HgGa2S2Se2 (P1, no. 1) was studied in PBEsol (remark: without LO-TO splitting), where its top zone-centre optical mode equals 340 1/cm.

C6H6N2O2Te (P-1) (at 2 GPa) was studied in r²SCAN+D3(BJ), where its average volume per atom equals 10 Å³/atom.

Y3ScO6 (yttrium scandium oxide) (R3, no. 146) (uniaxial strain ∥ [0001]: +1.6%, transverse dimensions constant) was studied in PBEsol, where its computed E_gap equals 4.6 eV.

Within PBEsol, AgIn8Bi2 (C2/m) is found to have a DOS within ~0.4 eV of E_F of 0.446 states/eV per atom.